Relaxed structures from a DFT study of an O vacancy near the interface of orthorhombic Hf0.5Zr0.5O2(100) on amorphous Al2O3

They can include metastable forms and reference structures, such as a clean host or a free molecule. Learned potentials proposed many of the starting structures, and made any amorphous part.

A periodic cell (Al54Hf25O180Zr25, charge +2), relaxed in r2SCAN:
284
Lattice="11.3069 0 0 0.0483 11.343 0 0 0 24.4208" pbc="T T T"
O 6.253 1.51 0.102
O 1.383 3.431 0.125
O 8.534 6.226 0.148
O 3.497 8.185 0.069
O 4.477 10.792 0.094
O 4.73 4.561 0.168
O 7.557 8.851 0.238
O 8.993 2.219 0.429
O 10.07 10.154 0.369
O 11.086 6.482 0.523
O 5.924 6.953 0.457
O 1.789 11.012 0.495
Zr 6.503 10.967 0.892
Zr 8.851 4.323 1.046
Zr 4.006 6.415 1.003
Zr 1.909 1.673 1.092
Zr 11.084 8.386 1.177
Hf 5.529 2.965 1.402
Hf 1.013 5.075 1.388
Hf 3.215 9.761 1.411
Hf 9.903 0.7 1.505
Hf 7.569 7.343 1.687
O 3.778 1.886 1.769
O 10.617 4.047 2.037
O 8.188 11.161 1.988
O 1.501 8.61 2.054
O 5.073 10.226 2.435
O 0.434 1.187 2.471
O 7.302 3.421 2.505
O 2.762 5.68 2.486
O 9.49 7.935 2.475
O 6.012 1.274 2.749
O 8.344 5.667 2.719
O 3.803 8.053 2.676
O 1.632 3.441 2.758
O 10.631 10.308 2.819
O 4.886 4.143 3.011
O 7.194 8.909 2.975
O 0.389 6.366 3.122
O 2.647 10.991 3.071
O 9.431 1.815 3.204
O 5.973 6.745 3.256
Zr 4.343 0.639 3.744
Zr 8.925 9.712 3.741
Zr 11.166 2.912 3.766
Zr 6.679 4.937 3.81
Zr 2.11 7.431 3.767
Hf 5.39 8.719 3.897
Hf 7.606 1.741 4.044
Hf 3.091 4.12 4.055
Hf 9.897 6.36 4.067
Hf 0.847 10.922 4.08
O 3.278 2.117 4.62
O 10.005 4.349 4.647
O 1.056 8.892 4.668
O 7.778 11.116 4.657
O 0.184 1.285 5.109
O 2.433 5.813 5.124
O 9.243 8.096 5.087
O 4.679 10.361 5.077
O 6.985 3.435 5.151
O 8.058 5.811 5.327
O 3.824 7.959 5.312
O 5.825 1.242 5.398
O 1.347 3.555 5.392
O 10.411 10.364 5.411
O 4.575 4.431 5.636
O 6.633 8.778 5.667
O 8.89 2.01 5.813
O 11.13 6.564 5.789
O 2.164 11.11 5.796
Zr 1.954 1.792 6.411
Zr 8.758 4.06 6.402
Zr 11.026 8.623 6.419
Zr 6.517 10.842 6.386
Zr 4.155 6.303 6.519
Hf 9.994 0.605 6.725
Hf 5.507 2.851 6.711
Hf 0.929 5.127 6.718
Hf 7.79 7.426 6.676
Hf 3.288 9.644 6.686
O 6.08 6.285 7.102
O 1.585 8.517 7.231
O 3.79 1.769 7.287
O 10.584 3.968 7.282
O 8.335 10.796 7.288
O 0.47 1.097 7.727
O 7.248 3.394 7.723
O 2.709 5.619 7.714
O 9.543 7.939 7.758
O 5.046 10.165 7.752
O 6.138 1.136 8.031
O 8.448 5.666 7.952
O 3.886 7.932 8.01
O 10.679 10.182 8.016
O 1.602 3.38 8.06
O 4.868 4.042 8.382
O 0.374 6.28 8.433
O 7.159 8.518 8.385
O 2.697 10.775 8.431
O 9.403 1.751 8.47
Zr 4.386 0.554 9.04
Zr 6.639 5.149 8.978
Zr 2.108 7.377 9.039
Zr 11.11 2.851 9.072
Zr 8.856 9.703 9.085
Hf 0.847 10.823 9.291
Hf 7.607 1.831 9.416
Hf 3.109 3.967 9.379
Hf 9.886 6.381 9.353
Hf 5.401 8.564 9.393
O 5.388 6.522 9.771
O 3.19 1.936 9.928
O 0.935 8.809 9.885
O 10.066 4.357 9.982
O 7.709 11.16 9.954
O 2.455 5.705 10.227
O 0.193 1.183 10.303
O 7.018 3.59 10.306
O 9.308 8.102 10.404
O 8.064 5.883 10.525
O 4.744 10.315 10.476
O 10.306 10.433 10.614
O 5.736 1.34 10.725
O 1.312 3.463 10.74
O 3.532 8.038 10.657
O 6.802 8.883 10.963
O 8.879 2.01 11.154
O 4.373 4.2 11.189
O 11.14 6.597 11.158
O 2.114 10.902 11.158
Zr 1.865 1.535 11.558
Zr 4.102 6.251 11.633
Zr 11.063 8.754 11.647
Zr 8.608 4.156 11.655
Zr 6.51 10.854 11.71
Hf 0.79 5.036 11.911
Hf 7.884 7.415 11.953
Hf 3.39 9.52 12.106
Hf 9.991 0.605 12.179
Hf 5.318 2.717 12.244
O 5.907 6.836 12.31
O 10.433 4.103 12.656
O 2.362 5.903 12.731
O 8.44 10.668 12.69
O 3.41 1.965 12.776
O 1.509 8.522 12.771
O 0.366 1.627 12.944
O 7.086 3.386 12.969
O 8.311 5.707 13.092
O 9.677 8.079 13.112
O 5.199 9.785 13.137
O 11.123 10.353 13.096
O 6.114 0.916 13.234
O 3.814 7.693 13.421
O 7.38 8.264 13.812
O 9.391 1.96 13.916
O 1.345 3.866 13.908
Al 5.623 7.793 13.875
O 2.866 10.44 13.883
Al 10.938 2.966 13.962
Al 2.11 7.148 14.046
O 4.409 3.809 14.12
Al 8.661 9.511 14.08
Al 2.88 2.913 14.194
Al 1.197 9.915 14.192
Al 7.886 2.728 14.387
O 0.311 6.356 14.441
Al 7.679 5.74 14.742
Al 10.19 7.361 14.723
O 5.928 6.09 14.776
Al 6.384 0.36 14.878
Al 4.196 9.949 15.012
Al 4.485 5.171 15.207
O 7.77 10.577 15.249
O 1.574 8.417 15.276
O 8.074 4.147 15.434
Al 0.947 4.953 15.408
O 2.759 5.805 15.362
O 10.031 9.061 15.376
O 6.932 1.862 15.548
O 5.262 8.531 15.465
O 2.341 2.12 15.564
O 10.781 3.863 15.597
O 0.77 10.982 15.622
O 8.924 6.61 15.714
O 5.041 11.32 15.812
Al 1.652 0.905 16.506
O 3.21 9.936 16.521
Al 10.998 9.98 16.572
Al 9.351 3.985 16.68
Al 2.185 8.638 16.946
Al 8.19 10.317 16.946
O 4.459 4.893 16.964
Al 6.112 8.14 16.973
O 1.142 5.248 17.219
Al 7.276 2.012 17.254
O 9.033 2.333 17.309
O 7.851 8.633 17.296
O 6.65 6.462 17.417
O 9.792 10.913 17.417
Al 2.912 5.667 17.458
Al 4.317 10.979 17.497
Al 8.55 6.889 17.608
O 7.252 0.289 17.747
O 0.452 1.391 17.734
O 3.083 7.389 17.763
O 0.687 9.172 17.798
O 2.791 0.649 17.857
O 5.328 9.388 17.901
Al 5.92 4.906 17.98
O 8.941 5.098 17.993
O 6.416 3.232 18.074
Al 10.095 1.194 18.209
O 10.287 7.165 18.261
Al 0.19 5.87 18.592
O 5.035 0.17 19.058
Al 1.629 1.115 19.161
O 3.097 5.362 19.281
Al 11.314 8.348 19.297
Al 6.915 0.044 19.471
O 1.189 7.019 19.48
Al 4.989 9.255 19.59
O 1.655 2.876 19.715
Al 3.038 7.266 19.741
O 10.193 2.127 19.757
O 10.808 4.772 19.782
O 5.815 4.987 19.763
O 7.877 6.81 19.826
O 3.199 9.229 19.809
O 4.96 7.516 19.944
O 8.793 0.165 19.971
Al 8.99 5.166 19.972
O 0.517 11.206 19.952
O 4.434 2.804 20.249
Al 3.056 3.884 20.201
O 9.79 8.902 20.161
O 6.821 1.585 20.312
Al 6.269 3.323 20.32
O 8.105 3.699 20.304
Al 4.426 1.056 20.441
Al 0.064 3.235 20.381
O 6.47 9.935 20.36
O 2.732 0.58 20.52
Al 6.228 6.484 20.518
Al 8.599 1.971 20.601
Al 10.254 10.598 20.643
Al 2.04 10.268 20.719
O 0.796 8.977 20.95
Al 8.845 7.71 21.155
O 9.269 6.014 21.6
O 2.997 7.197 21.776
O 5.011 0.246 21.94
O 2.54 4.311 21.909
O 0.221 2.81 22.095
Al 6.325 10.22 22.1
O 6.213 3.346 22.2
O 7.685 8.623 22.156
O 6.219 6.24 22.336
O 8.781 2.045 22.362
O 0.436 6.385 22.432
Al 0.264 8.146 22.387
O 2.775 10.115 22.396
O 10.285 10.594 22.396
Al 2.093 5.914 22.584
O 5.297 8.867 22.685
Al 3.566 8.567 22.766
Al 1.805 2.994 22.876
O 9.871 8.03 22.93
Al 3.654 0.145 23.087
Al 5.981 4.727 23.278
Al 10.022 6.077 23.285
O 7.458 10.894 23.316
O 2.76 1.625 23.369
Al 7.33 2.369 23.361
Al 10.204 2.519 23.373
Al 6.574 7.766 23.362
Al 8.864 9.615 23.397
O 10.024 4.291 23.741
O 0.802 8.98 23.81
Al 0.243 10.727 23.782
O 11.172 1.152 24.19
O 2.383 5.842 24.328
O 7.102 3.897 24.389

A periodic cell (Al54Hf25O180Zr25, charge -2), relaxed in r2SCAN:
284
Lattice="11.3069 0 0 0.0483 11.343 0 0 0 24.4208" pbc="T T T"
O 6.207 1.586 0.074
O 1.395 3.427 0.149
O 7.115 3.972 0.07
O 3.616 8.196 0.101
O 7.524 8.71 0.12
O 4.501 10.761 0.075
O 4.701 4.508 0.245
O 8.612 6.139 0.169
O 8.937 2.184 0.45
O 10.092 10.095 0.376
O 11.124 6.478 0.49
O 1.826 11.011 0.499
Zr 6.428 11.105 0.968
Zr 1.912 1.677 1.145
Zr 4.133 6.425 1.06
Zr 8.849 4.292 1.192
Zr 11.111 8.332 1.265
Hf 1.062 5.089 1.416
Hf 5.559 3.026 1.454
Hf 3.262 9.757 1.475
Hf 9.873 0.64 1.551
Hf 7.543 7.243 1.559
O 3.799 1.785 1.765
O 8.184 10.971 1.938
O 10.654 4.045 2.055
O 1.572 8.615 2.073
O 5.841 6.333 2.377
O 9.428 7.955 2.381
O 0.425 1.147 2.482
O 2.775 5.676 2.501
O 5.097 10.252 2.465
O 7.295 3.447 2.573
O 6.09 1.229 2.684
O 3.903 8.051 2.713
O 1.653 3.431 2.761
O 8.324 5.704 2.792
O 10.577 10.292 2.856
O 0.362 6.432 3.069
O 7.101 8.632 3.081
O 2.648 10.954 3.116
O 9.398 1.8 3.186
O 4.856 3.845 3.191
Zr 4.351 0.69 3.718
Zr 8.811 9.682 3.746
Zr 11.194 2.889 3.785
Zr 2.19 7.398 3.795
Zr 6.373 5.149 3.944
Hf 7.571 1.9 4.073
Hf 3.093 4.184 4.141
Hf 9.87 6.335 4.073
Hf 5.362 8.703 4.113
Hf 0.822 10.858 4.107
O 3.152 2.025 4.607
O 10.03 4.299 4.649
O 7.757 11.206 4.601
O 0.965 8.844 4.651
O 9.219 8.078 5.023
O 0.142 1.252 5.119
O 4.693 10.415 5.107
O 6.933 3.547 5.231
O 2.219 5.833 5.224
O 5.971 6.866 5.166
O 5.788 1.349 5.346
O 3.606 8.125 5.33
O 1.301 3.53 5.418
O 8.197 5.781 5.406
O 10.346 10.348 5.43
O 8.848 2.024 5.832
O 11.055 6.534 5.844
O 6.755 9.051 5.77
O 2.091 11.068 5.837
O 4.306 4.199 5.88
Zr 4.235 6.256 6.232
Zr 1.969 1.779 6.387
Zr 8.739 4.088 6.424
Zr 10.977 8.578 6.387
Zr 6.522 10.977 6.374
Hf 7.591 7.355 6.61
Hf 9.987 0.607 6.714
Hf 3.264 9.669 6.731
Hf 5.533 2.885 6.792
Hf 0.954 5.136 6.755
O 3.794 1.685 7.291
O 10.556 3.984 7.338
O 1.531 8.558 7.276
O 8.323 10.856 7.322
O 0.46 1.094 7.739
O 9.485 7.944 7.739
O 7.319 3.361 7.843
O 2.753 5.625 7.763
O 5.055 10.211 7.779
O 6.151 1.154 8.042
O 8.356 5.708 7.998
O 3.881 7.989 7.995
O 10.653 10.18 8.021
O 1.599 3.369 8.057
O 7.127 8.455 8.408
O 9.419 1.726 8.506
O 4.898 3.904 8.547
O 0.359 6.299 8.465
O 2.682 10.785 8.498
Zr 4.378 0.573 9.029
Zr 6.573 5.143 9.017
Zr 2.138 7.372 8.981
Zr 8.836 9.678 9.021
Zr 11.096 2.847 9.059
Hf 9.834 6.398 9.302
Hf 0.817 10.809 9.281
Hf 7.613 1.847 9.426
Hf 3.069 4.027 9.35
Hf 5.365 8.562 9.353
O 5.332 6.525 9.789
O 3.177 1.962 9.924
O 0.942 8.805 9.915
O 10.036 4.362 9.988
O 7.711 11.153 9.96
O 0.189 1.167 10.33
O 2.403 5.729 10.28
O 6.965 3.548 10.43
O 9.289 8.101 10.402
O 4.735 10.313 10.509
O 8.044 5.876 10.56
O 10.299 10.418 10.618
O 5.728 1.321 10.699
O 1.292 3.471 10.722
O 3.513 8.05 10.678
O 6.779 8.874 10.993
O 8.901 2.019 11.174
O 4.343 4.241 11.235
O 11.097 6.605 11.191
O 2.118 10.907 11.201
Zr 1.9 1.551 11.528
Zr 4.086 6.271 11.649
Zr 11.065 8.742 11.625
Zr 8.63 4.171 11.657
Zr 6.527 10.846 11.675
Hf 0.803 5.067 11.875
Hf 7.88 7.418 11.949
Hf 10.034 0.604 12.144
Hf 3.4 9.541 12.099
Hf 5.385 2.75 12.156
O 5.905 6.83 12.338
O 3.453 1.986 12.745
O 10.466 4.119 12.664
O 8.454 10.679 12.691
O 2.342 5.928 12.76
O 1.506 8.534 12.799
O 0.403 1.633 12.94
O 7.106 3.409 13
O 8.34 5.722 13.119
O 9.678 8.09 13.13
O 11.118 10.354 13.11
O 6.133 0.923 13.19
O 5.208 9.792 13.202
O 3.82 7.702 13.454
O 7.388 8.269 13.824
O 9.44 1.968 13.922
Al 10.98 2.971 13.946
O 1.379 3.867 13.93
Al 5.635 7.806 13.888
O 2.873 10.45 13.896
O 4.419 3.824 14.141
Al 2.107 7.174 14.057
Al 8.685 9.513 14.059
Al 2.917 2.902 14.175
Al 1.204 9.921 14.179
Al 7.934 2.727 14.37
O 0.31 6.376 14.49
Al 10.171 7.356 14.733
Al 6.409 0.334 14.816
Al 7.691 5.732 14.755
O 5.944 6.091 14.805
Al 4.226 9.956 14.992
Al 4.483 5.186 15.205
O 1.585 8.438 15.298
O 7.79 10.555 15.251
O 8.11 4.137 15.437
Al 0.97 4.961 15.406
O 2.763 5.833 15.38
O 10.037 9.052 15.402
O 7.004 1.81 15.494
O 2.379 2.083 15.54
O 5.277 8.527 15.497
O 10.816 3.861 15.604
O 0.776 10.982 15.628
O 8.916 6.612 15.744
O 5.079 11.328 15.796
Al 1.656 0.906 16.499
O 3.25 9.949 16.521
Al 11.021 9.964 16.578
Al 9.385 3.975 16.679
Al 8.216 10.305 16.945
O 4.452 4.902 16.963
Al 6.12 8.151 17.003
Al 2.22 8.657 16.95
Al 7.327 1.989 17.188
O 1.167 5.237 17.232
O 9.078 2.318 17.303
O 7.857 8.634 17.33
O 6.652 6.463 17.441
O 9.818 10.898 17.433
Al 2.925 5.681 17.466
Al 4.349 11.016 17.484
O 7.295 0.291 17.741
O 0.462 1.391 17.743
Al 8.561 6.888 17.667
O 2.791 0.646 17.848
O 3.101 7.4 17.773
O 0.728 9.19 17.815
O 6.447 3.229 17.891
Al 5.94 4.865 17.926
O 5.35 9.432 17.928
O 9.006 5.087 17.997
Al 10.106 1.18 18.239
O 10.332 7.175 18.253
Al 0.213 5.872 18.594
O 5.062 0.316 19.003
Al 1.641 1.107 19.161
O 3.116 5.365 19.297
Al 0.044 8.358 19.307
Al 6.897 0.12 19.458
O 1.217 7.019 19.482
Al 5.008 9.236 19.615
O 1.68 2.868 19.73
O 5.861 4.948 19.695
O 7.982 6.818 19.733
O 10.208 2.143 19.774
O 10.857 4.765 19.791
Al 3.061 7.258 19.764
O 3.226 9.222 19.833
O 5 7.495 19.869
O 8.8 0.2 19.972
Al 9.043 5.158 19.974
O 0.524 11.204 19.962
O 9.824 8.922 20.136
Al 3.059 3.901 20.242
O 4.452 2.845 20.341
O 8.121 3.718 20.312
Al 4.435 1.088 20.449
O 6.822 1.642 20.355
Al 0.092 3.228 20.415
Al 6.307 6.472 20.369
O 6.432 10.03 20.352
O 2.753 0.565 20.496
Al 6.28 3.388 20.507
Al 8.61 1.998 20.629
Al 2.057 10.26 20.743
Al 10.254 10.609 20.662
O 0.823 8.96 20.968
Al 8.911 7.715 21.163
O 9.307 6.003 21.585
O 3.035 7.195 21.792
O 2.52 4.321 21.926
O 4.998 0.294 21.954
O 7.728 8.705 22.046
O 0.227 2.784 22.119
O 6.387 6.263 22.109
Al 6.328 10.299 22.113
O 6.261 3.517 22.309
O 8.767 2.075 22.386
O 0.464 6.372 22.424
Al 0.276 8.132 22.417
O 2.787 10.117 22.405
O 10.307 10.597 22.407
Al 2.123 5.926 22.642
O 5.299 8.892 22.555
Al 3.59 8.574 22.803
Al 1.804 3.002 22.914
O 9.867 8.016 22.882
Al 3.647 0.152 23.121
Al 6.594 7.787 23.153
Al 10.051 6.017 23.319
O 2.751 1.625 23.363
Al 7.357 2.486 23.447
Al 10.194 2.495 23.425
Al 6.055 4.977 23.434
Al 8.848 9.601 23.427
O 7.455 10.888 23.362
O 10.03 4.243 23.782
O 0.824 8.953 23.832
Al 0.258 10.698 23.832
O 11.145 1.125 24.234
O 2.415 5.857 24.363
O 5.951 6.682 24.394

A periodic cell (Al54Hf25O180Zr25, charge +2), relaxed in HSE06:
284
Lattice="11.3069 0 0 0.0483 11.343 0 0 0 24.4208" pbc="T T T"
O 6.266 1.511 0.118
O 1.375 3.416 0.135
O 3.49 8.179 0.071
O 4.476 10.794 0.093
O 4.735 4.574 0.176
O 8.538 6.217 0.165
O 7.55 8.845 0.239
O 8.997 2.235 0.434
O 10.064 10.141 0.384
O 11.093 6.492 0.531
O 5.921 6.954 0.466
O 1.789 11.015 0.491
Zr 6.502 10.967 0.879
Zr 4 6.413 0.995
Zr 1.91 1.662 1.087
Zr 8.853 4.323 1.056
Zr 11.089 8.379 1.185
Hf 5.529 2.968 1.417
Hf 1.012 5.072 1.392
Hf 3.217 9.763 1.414
Hf 9.897 0.7 1.514
Hf 7.575 7.345 1.692
O 3.766 1.904 1.771
O 8.168 11.186 1.983
O 10.612 4.069 2.055
O 1.495 8.633 2.068
O 5.076 10.236 2.433
O 0.438 1.2 2.466
O 7.302 3.433 2.514
O 2.762 5.694 2.478
O 9.496 7.944 2.48
O 8.347 5.669 2.726
O 3.805 8.056 2.677
O 5.993 1.302 2.774
O 1.623 3.461 2.772
O 10.608 10.335 2.839
O 4.896 4.171 3.011
O 7.202 8.921 2.973
O 0.398 6.392 3.119
O 2.654 11.008 3.065
O 9.437 1.833 3.202
O 5.998 6.756 3.275
Zr 4.34 0.641 3.75
Zr 11.166 2.914 3.765
Zr 6.687 4.944 3.813
Zr 2.113 7.437 3.762
Zr 8.92 9.71 3.752
Hf 5.397 8.725 3.897
Hf 7.609 1.747 4.048
Hf 3.099 4.128 4.056
Hf 9.907 6.361 4.072
Hf 0.851 10.923 4.083
O 3.304 2.129 4.629
O 10.034 4.359 4.665
O 1.079 8.899 4.68
O 7.804 11.125 4.669
O 0.198 1.294 5.101
O 6.993 3.445 5.146
O 2.446 5.826 5.114
O 9.254 8.103 5.087
O 4.693 10.371 5.073
O 8.073 5.81 5.33
O 3.836 7.966 5.315
O 5.845 1.24 5.411
O 1.364 3.557 5.398
O 10.432 10.362 5.423
O 4.585 4.453 5.635
O 6.65 8.8 5.663
O 8.906 2.031 5.808
O 11.146 6.586 5.787
O 2.184 11.133 5.785
Zr 1.96 1.797 6.408
Zr 8.762 4.063 6.4
Zr 11.035 8.627 6.421
Zr 6.526 10.844 6.386
Zr 4.157 6.312 6.516
Hf 9.996 0.612 6.724
Hf 5.508 2.858 6.71
Hf 0.931 5.133 6.716
Hf 7.794 7.433 6.678
Hf 3.292 9.656 6.687
O 6.078 6.309 7.102
O 1.581 8.552 7.25
O 3.785 1.791 7.298
O 10.581 3.993 7.294
O 8.333 10.821 7.301
O 0.473 1.112 7.712
O 7.249 3.411 7.707
O 2.708 5.641 7.701
O 5.05 10.182 7.744
O 9.549 7.954 7.754
O 8.443 5.68 7.949
O 6.131 1.152 8.041
O 3.882 7.944 8.007
O 10.674 10.195 8.02
O 1.601 3.395 8.062
O 4.877 4.063 8.377
O 0.386 6.304 8.428
O 7.171 8.542 8.38
O 2.708 10.8 8.426
O 9.413 1.772 8.463
Zr 4.389 0.563 9.038
Zr 6.645 5.153 8.968
Zr 2.112 7.385 9.032
Zr 11.114 2.859 9.06
Zr 8.862 9.709 9.082
Hf 0.855 10.822 9.288
Hf 7.616 1.829 9.415
Hf 3.119 3.97 9.379
Hf 9.892 6.385 9.35
Hf 5.408 8.567 9.389
O 5.409 6.529 9.768
O 3.211 1.946 9.939
O 0.954 8.817 9.898
O 10.09 4.366 9.987
O 7.728 11.163 9.966
O 2.482 5.719 10.213
O 0.216 1.195 10.277
O 7.051 3.602 10.278
O 9.314 8.112 10.397
O 8.08 5.884 10.518
O 4.756 10.326 10.466
O 3.546 8.043 10.65
O 10.322 10.435 10.614
O 5.752 1.344 10.73
O 1.325 3.474 10.732
O 6.805 8.893 10.958
O 8.894 2.02 11.147
O 11.149 6.612 11.149
O 4.386 4.212 11.194
O 2.127 10.923 11.157
Zr 1.86 1.548 11.542
Zr 8.61 4.153 11.641
Zr 4.102 6.26 11.623
Zr 11.063 8.758 11.642
Zr 6.508 10.852 11.703
Hf 0.783 5.041 11.903
Hf 7.876 7.412 11.943
Hf 3.387 9.521 12.103
Hf 9.987 0.603 12.181
Hf 5.301 2.708 12.255
O 5.899 6.845 12.303
O 10.428 4.117 12.649
O 2.361 5.907 12.716
O 8.434 10.673 12.695
O 3.389 1.977 12.774
O 1.505 8.527 12.767
O 0.36 1.641 12.92
O 7.089 3.369 12.948
O 8.297 5.7 13.074
O 9.674 8.081 13.099
O 5.201 9.777 13.122
O 11.126 10.351 13.089
O 6.097 0.902 13.231
O 3.81 7.692 13.409
O 7.381 8.254 13.806
O 9.396 1.965 13.906
Al 10.936 2.977 13.948
O 1.337 3.873 13.905
Al 5.618 7.798 13.864
O 2.87 10.426 13.886
Al 2.108 7.147 14.036
O 4.399 3.798 14.134
Al 8.653 9.507 14.076
Al 2.865 2.914 14.198
Al 1.197 9.905 14.188
Al 7.887 2.724 14.373
O 0.307 6.363 14.435
Al 7.67 5.739 14.725
Al 10.182 7.362 14.708
O 5.92 6.085 14.768
Al 6.379 0.349 14.873
Al 4.191 9.936 15.018
Al 4.476 5.17 15.209
O 7.763 10.566 15.25
O 1.575 8.412 15.272
O 8.067 4.146 15.415
Al 0.939 4.961 15.402
O 2.75 5.8 15.356
O 10.026 9.058 15.367
O 6.944 1.847 15.536
O 5.264 8.526 15.461
O 2.319 2.111 15.556
O 10.775 3.871 15.585
O 0.772 10.968 15.624
O 8.92 6.603 15.699
O 5.039 11.306 15.812
Al 1.65 0.895 16.505
O 3.212 9.921 16.528
Al 10.994 9.97 16.568
Al 9.342 3.99 16.662
Al 2.176 8.628 16.945
Al 8.188 10.315 16.945
O 4.454 4.907 16.966
Al 6.117 8.138 16.968
Al 7.28 2.011 17.243
O 1.134 5.249 17.214
O 9.037 2.336 17.293
O 7.852 8.629 17.289
O 6.652 6.462 17.417
O 9.791 10.911 17.413
Al 2.901 5.662 17.464
Al 4.315 10.969 17.498
Al 8.55 6.88 17.592
O 0.454 1.377 17.736
O 7.264 0.291 17.753
O 3.066 7.381 17.771
O 0.674 9.155 17.793
O 2.785 0.637 17.853
O 5.33 9.378 17.905
O 6.419 3.237 18.043
Al 5.919 4.905 17.978
O 8.94 5.095 17.982
Al 10.094 1.198 18.191
O 10.276 7.155 18.268
Al 0.178 5.861 18.591
O 5.035 0.179 19.046
Al 1.624 1.096 19.162
O 3.083 5.348 19.284
Al 11.307 8.337 19.301
Al 6.904 0.042 19.474
O 1.177 7.006 19.483
Al 4.983 9.23 19.592
O 1.646 2.856 19.726
Al 3.025 7.255 19.744
O 10.18 2.106 19.752
O 10.799 4.752 19.773
O 5.815 4.974 19.763
O 7.87 6.794 19.844
O 3.198 9.213 19.817
O 4.952 7.497 19.948
O 8.771 0.148 20.004
Al 8.983 5.16 19.972
O 0.513 11.191 19.962
Al 3.043 3.872 20.208
O 9.79 8.887 20.174
O 6.809 1.585 20.315
O 4.428 2.8 20.269
Al 6.265 3.321 20.345
O 8.102 3.689 20.305
Al 4.423 1.048 20.437
Al 0.051 3.216 20.379
O 6.447 9.936 20.363
O 2.732 0.561 20.512
Al 6.222 6.47 20.526
Al 8.588 1.958 20.608
Al 2.037 10.253 20.721
Al 10.245 10.587 20.651
O 0.794 8.965 20.954
Al 8.839 7.697 21.165
O 9.276 6.006 21.603
O 2.991 7.188 21.781
O 4.998 0.241 21.941
O 2.516 4.304 21.911
O 0.205 2.805 22.098
Al 6.31 10.214 22.102
O 6.221 3.354 22.219
O 7.678 8.618 22.158
O 6.216 6.239 22.345
O 8.773 2.047 22.372
O 0.431 6.392 22.444
Al 0.248 8.15 22.393
O 2.768 10.105 22.398
O 10.279 10.573 22.406
Al 2.083 5.91 22.588
O 5.289 8.86 22.688
Al 3.559 8.559 22.767
Al 1.787 2.988 22.881
O 9.858 8.021 22.936
Al 3.641 0.138 23.087
Al 5.987 4.734 23.296
Al 10.021 6.076 23.292
O 7.441 10.879 23.324
O 2.744 1.619 23.371
Al 7.336 2.383 23.381
Al 10.197 2.522 23.383
Al 6.567 7.767 23.368
Al 8.854 9.603 23.402
O 10.025 4.294 23.758
O 0.786 8.977 23.821
Al 0.228 10.719 23.792
O 11.156 1.142 24.195
O 2.386 5.83 24.329
O 7.102 3.902 24.408
